DFT results

formula & space group & case & theory & remark & result \\
\hline
manganese aluminum boride MAB phase & - & Ga substitutional on B, 1 in 10 & HSE06 hybrid DFT & doubtful: it relaxed to a cell whose proportions differ from the given one's by over 8% & N(E) within ~0.4 eV of E$_F$ 0.272 states/eV per atom; spin polarization P close to the Fermi level 2.51 %; net spin magnetization integrated over the cell 35.52 Bohr magnetons; largest atomic spin magnetic moment 3.801 Bohr magnetons \\
Bi$_3$Pd$_{12}$Zr & P4/mmm, No. 123 & neutral Kr interstitial, 32-atom cell & HISS & doubtful: the average over energy may be far from the value at the Fermi level itself, and can even change the other way & N(E) within ~0.4 eV of E$_F$ 0.329 states/eV per atom \\
Zr12Ir2Te3Se & P-6 & - & SOGGA & - & N(E) within ~0.4 eV of E$_F$ 0.713 states/eV per atom \\
Ga$_3$SnV$_{12}$ & Pmmm, No. 47 & neutral vanadium-on-Ga antisite defect (site 1 of 2), 32-atom cell & DFT-LDA & - & N(E) within ~0.4 eV of E$_F$ 1.324 states/eV per atom \\
AsCoCuLuP & C222$_1$, No. 20 & - & r2SCAN meta-GGA & - & N(E) within ~0.4 eV of E$_F$ 0.344 states/eV per atom; E$_{mix}$ (ref. LuCuCoP$_2$ and LuCuCoAs$_2$, both I$\bar{4}$m2) 5.294 meV atom⁻¹ \\
Sb$_4$Te$_7$Y & P$\bar{3}$m1, No. 164 & Si substitutional on Sb (6-fold site), 1 in 12 & r²SCAN+D3(BJ) & doubtful & N(E) within ~0.4 eV of E$_F$ 0.354 states/eV per atom \\
AlPt$_3$Sc$_2$ & R$\bar{3}$m, No. 166 & Hf substitutional on Sc, 25% Hf & MN12-L & - & N(E) within ~0.4 eV of E$_F$ 0.549 states/eV per atom \\
AlC$_2$Fe$_2$MgNi$_4$ & I4/mmm, No. 139 & - & DFT-LDA & - & N(E) within ~0.4 eV of E$_F$ 0.581 states/eV per atom \\
Pd$_{12}$Sn$_3$W & P4/mmm, No. 123 & neutral W-on-Sn antisite defect (site 2 of 2), 32-atom cell & r²SCAN+SOC & - & N(E) within ~0.4 eV of E$_F$ 0.634 states/eV per atom \\
Ag3AsSe4 & P-43m & Ge substituting for As, 1 in 4 & r2SCAN meta-GGA & - & N(E) within ~0.4 eV of E$_F$ 0.432 states/eV per atom \\
AlMoNbTi & P4mm, No. 99 & Si substitutional on Al, 1 in 8 & r2SCAN meta-GGA & - & N(E) within ~0.4 eV of E$_F$ 0.520 states/eV per atom \\
Al$_2$CuPt$_2$Ti & P2/m, No. 10 & Fe substitutional on Pt (12-fold site), 1 in 12 & r2SCAN meta-GGA & - & N(E) within ~0.4 eV of E$_F$ 0.391 states/eV per atom; spin polarization P close to the Fermi level -10.03 %; largest atomic spin magnetic moment 2.904 Bohr magnetons \\
Nb$_2$Se$_8$TaW & Pmm2, No. 25 & - & N12 & - & N(E) within ~0.4 eV of E$_F$ 0.593 states/eV per atom \\
GeIrTi & P6$_3$/mmc, No. 194 & - & HSE06 hybrid DFT & - & N(E) within ~0.4 eV of E$_F$ 0.444 states/eV per atom \\
Ag$_9$Cu & Pmmm, No. 47 & neutral vacancy on the Ag sublattice (site 5 of 5), 40-atom cell & r2SCAN meta-GGA & - & N(E) within ~0.4 eV of E$_F$ 0.255 states/eV per atom \\
Zr3CAs & Cmcm & - & HISS & - & N(E) within ~0.4 eV of E$_F$ 0.314 states/eV per atom \\
tantalum disilicide & P3$_1$12, No. 151 & Fe substitutional on Si, 1 in 18 & DFT (PBEsol) & - & N(E) within ~0.4 eV of E$_F$ 0.353 states/eV per atom; spin polarization P close to the Fermi level -12.34 %; net spin magnetization integrated over the cell 2.602 Bohr magnetons; largest atomic spin magnetic moment 2.272 Bohr magnetons \\
CaMn4Al8 & Immm & neutral Ca-on-Al antisite (12-fold site), 26-atom cell & DFT (PBEsol) & doubtful: it relaxed to a cell whose proportions differ from the given one's by over 8% & N(E) within ~0.4 eV of E$_F$ 0.761 states/eV per atom; spin polarization P close to the Fermi level -1.05 %; net spin magnetization integrated over the cell 0.531 Bohr magnetons; largest atomic spin magnetic moment 0.916 Bohr magnetons \\
Zr8AlIn3 & Imm2 & - & DFT (PBEsol) & - & N(E) within ~0.4 eV of E$_F$ 0.985 states/eV per atom; G$_{Hill}$ 51.30 GPa; polycrystalline Young's modulus (Hill) 133.0 GPa; maximum zone-centre phonon frequency ω$_{max}$ of the modelled cell 279.0 1/cm; E$_{mix}$ (ref. Zr$_2$In and Zr$_2$Al, both P63/mmc) 2.578 meV atom⁻¹; Poisson's ratio (Voigt–Reuss–Hill average) 0.296 \\
Cu3Au-type InPt$_3$ & - & Ir substitutional on Pt, 1 in 24 & MS1 & - & N(E) within ~0.4 eV of E$_F$ 0.669 states/eV per atom \\
Ba$_2$GeSnZn$_2$ & P$\bar{6}$m2, No. 187 & Ga substitutional on Sn, 1 in 4 & BEEF-vdW & doubtful: the average over energy may be far from the value at the Fermi level itself, and can even change the other way & N(E) within ~0.4 eV of E$_F$ 0.442 states/eV per atom \\
Ge$_2$LaPd & Cmcm, No. 63 & - & HSE06 hybrid DFT & - & N(E) within ~0.4 eV of E$_F$ 0.328 states/eV per atom \\
Pt$_3$Se$_4$ & R$\bar{3}$m, No. 166 & neutral C interstitial, 28-atom cell & GFN1-xTB (tight binding) & - & N(E) within ~0.4 eV of E$_F$ 0.415 states/eV per atom \\
AlB2-type molybdenum diboride & - & neutral C interstitial, 24-atom cell & AM05 & - & N(E) within ~0.4 eV of E$_F$ 0.350 states/eV per atom \\
Sr2Rh4ZnSn3 & P-4m2 & Al substituting for Sn (5-fold site), 8.33% Al & r2SCAN meta-GGA & - & N(E) within ~0.4 eV of E$_F$ 0.439 states/eV per atom \\
Co$_2$HfSi$_2$ & I4/mmm, No. 139 & Bi substitutional on Si, 1 in 10 & BLYP & - & N(E) within ~0.4 eV of E$_F$ 0.621 states/eV per atom \\
BiPdSe & P3m1, No. 156 & - & HSE06 hybrid DFT & - & N(E) within ~0.4 eV of E$_F$ 0.358 states/eV per atom \\
In$_3$MgSc$_4$ & Pmma, No. 51 & - & rMS-RPBEl & - & N(E) within ~0.4 eV of E$_F$ 0.778 states/eV per atom \\
MoS$_2$TaTe$_2$ & - & Nb substitutional on Ta in a sheet, 1 in 6 & DFT (PBEsol) & - & N(E) within ~0.4 eV of E$_F$ 0.676 states/eV per atom \\
CHf$_3$N$_2$ & P4/mmm, No. 123 & neutral vacancy on the N sublattice (site 3 of 3), 48-atom cell & r²SCAN+SOC & - & N(E) within ~0.4 eV of E$_F$ 0.232 states/eV per atom \\
Sc4Pd2AgGa & R-3m & neutral Ag-on-Sc antisite (14-fold site), 32-atom cell & SG4 & - & N(E) within ~0.4 eV of E$_F$ 0.698 states/eV per atom \\
AlGaLaPd & R3m, No. 160 & - & r²SCAN+SOC & - & N(E) within ~0.4 eV of E$_F$ 0.644 states/eV per atom \\